Simulation summary

Al3PAs2 (P3m1, #156), neutral phosphorus monovacancy, 24-atom supercell; r2SCAN meta-GGA (remark: doubtful: the moment doesn't fit the electron count, so bands are partly filled on this k-mesh); net spin moment of the cell: 0.778 μB; largest spin moment on one atom: 0.056 μB
HfTiRuN3 (hafnium titanium ruthenium nitride) (P3m1, #156), neutral ruthenium monovacancy, 24-atom supercell, elemental reference states; PET-OMAD-S (machine-learned potential); formation energy: -1.69 eV
FeCu4Al5 (P4/mmm); PET-OMat-S (machine-learned potential); bulk modulus: 128 GPa
WSSe, nitrogen substitutional on sulfur in a sheet, 1 of 12 replaced; DFT (PBEsol); substitution energy: 1.66 eV
NbWSe4 (niobium tungsten selenide) (C2/m, #12), two-dimensional structure, 2 layers thick; PBE+D3(BJ); mean distance to the nearest neighbour: 2.548 Å; height between the outermost atoms: 9.780 Å; mean spacing of the layers: 6.322 Å
Bi3SbTe6 (Pm, #6); r2SCAN+rVV10; calculated smallest direct gap: 0.573 eV
Ti5C2N3 (R-3m, #166), neutral titanium monovacancy (site 2 of 3), 40-atom supercell, elemental reference states; DFT (PBE) (remark: doubtful: it includes the strain energy of another functional's geometry); formation energy: 3.95 eV
(001)-oriented α-PbO2-type GeO2 surface, 9.7 Å thick; SevenNet-0 (machine-learned potential); surface energy: 1.00 J/m²
In2AuSb3 (Imm2), (010) surface, 7.0 Å film; DFT (PBEsol); density of states within about 0.2 eV of the Fermi level: 1.034 states/eV per atom
monoclinic ZrO2 (P21/c), (010) surface, 10.5 Å film; DFT (PBE); electron affinity: 1.66 eV; vs experiment: ZrO2 (phase not stated): electron affinity = 2.5 eV
GaIn2NAs2 (P3m1, #156); DFT (PBE); density of states within about 0.4 eV of the Fermi level: 0.102 states/eV per atom
ZnBi2Se4 (zinc bismuth selenide), arsenic substitutional on selenium (next to 3 Zn) in a sheet, x_As = 6.25%; DFT (PBEsol); height between the outermost atoms: 9.918 Å; mean distance from the doped site to its 3 nearest neighbours: 2.596 Å; change in area per atom: -0.083 %